DFT results

* M-TaYO4: r²SCAN depth of the self-trapped electron's level 1.62 eV, electron self-trapping energy 0.63 eV
* rutile (TiO2): r²SCAN depth of the self-trapped electron's level 0.72 eV, electron self-trapping energy 0.10 eV, depth of the level of an electron self-trapped on Ti 0.72 eV
* monoclinic Ti5BaO11 (P21/c, monoclinic): r²SCAN+rVV10 depth of the self-trapped electron's level 1.03 eV, electron self-trapping energy 0.33 eV, depth of the level of an electron self-trapped on Ti 1.03 eV
* dolomite-type MgSnB2O6: r²SCAN depth of the self-trapped electron's level 2.19 eV, electron self-trapping energy 0.64 eV, depth of the level of an electron self-trapped on Sn 2.19 eV
* stibiocolumbite (NbSbO4): r²SCAN depth of the self-trapped electron's level 1.02 eV, electron self-trapping energy 0.37 eV, depth of the level of an electron self-trapped on Nb 1.02 eV
* monoclinic Ti2Sc2O7 (C2/m, monoclinic): r²SCAN depth of the self-trapped electron's level 1.32 eV, electron self-trapping energy 0.56 eV, self-trapping energy of an electron on a metal or metalloid 0.56 eV
* cubic pyrochlore Ta2Ca2O7: r²SCAN depth of the self-trapped electron's level 0.86 eV, electron self-trapping energy 0.23 eV, self-trapping energy of an electron on a metal or metalloid 0.23 eV
* TiSnO4 (Cmmm): r²SCAN depth of the self-trapped electron's level 1.00 eV, electron self-trapping energy 0.20 eV, self-trapping energy of an electron on a metal or metalloid 0.20 eV
* monoclinic H3O7UV (P21/c, monoclinic): r²SCAN+rVV10 depth of the self-trapped electron's level 1.24 eV, electron self-trapping energy 0.50 eV
* thoreaulite (Ta2SnO6): r²SCAN depth of the self-trapped electron's level 0.93 eV, electron self-trapping energy 0.19 eV, depth of the level of an electron self-trapped on Ta 0.93 eV
* calciotantite (Ta4CaO11): r²SCAN depth of the self-trapped electron's level 0.85 eV, electron self-trapping energy 0.26 eV
* orthorhombic GaTb3O6 (Cmc21, orthorhombic): r²SCAN depth of the self-trapped electron's level 2.11 eV, electron self-trapping energy 0.37 eV
* monoclinic WLu2O6 (P2/c, monoclinic): r²SCAN depth of the self-trapped electron's level 1.52 eV, electron self-trapping energy 0.64 eV
* tetragonal MoSrO4: r²SCAN depth of the self-trapped electron's level 1.76 eV, electron self-trapping energy 0.75 eV, self-trapping energy of an electron on a metal or metalloid 0.75 eV
* orthorhombic BaBiO4B (Pnma, orthorhombic): r²SCAN depth of the self-trapped electron's level 2.64 eV, electron self-trapping energy 0.90 eV
* double perovskite Ba2MgWO6 (Fm-3m): r²SCAN depth of the self-trapped electron's level 1.27 eV, electron self-trapping energy 0.35 eV, self-trapping energy of an electron on a metal or metalloid 0.35 eV
* Na2ZrO3 (C2/c): r²SCAN depth of the self-trapped electron's level 1.09 eV, electron self-trapping energy 0.24 eV, depth of the level of an electron self-trapped on Zr 1.09 eV
* tetragonal Ta2Ca3O8 (I41/a, tetragonal): r²SCAN depth of the self-trapped electron's level 1.92 eV, electron self-trapping energy 0.74 eV, depth of the level of an electron self-trapped on Ta 1.92 eV
* BaLa4Ti4O15 (P3c1): r²SCAN depth of the self-trapped electron's level 1.22 eV, electron self-trapping energy 0.48 eV
* orthorhombic TaSbO4 (Pnna, orthorhombic): r²SCAN depth of the self-trapped electron's level 0.56 eV, electron self-trapping energy 0.18 eV
* orthorhombic W3Sc2O12: r²SCAN depth of the self-trapped electron's level 1.83 eV, electron self-trapping energy 0.54 eV
* monoclinic Al2Ge2O7 (C2/c, monoclinic): r²SCAN depth of the self-trapped electron's level 2.26 eV, electron self-trapping energy 0.06 eV, self-trapping energy of an electron on a metal or metalloid 0.06 eV
* K2Sn(SO4)2 (R-3m): r²SCAN depth of the self-trapped electron's level 2.63 eV, electron self-trapping energy 1.26 eV
* trigonal LiSbTeO6 (P-31c, trigonal): r²SCAN depth of the self-trapped electron's level 1.66 eV, electron self-trapping energy 0.14 eV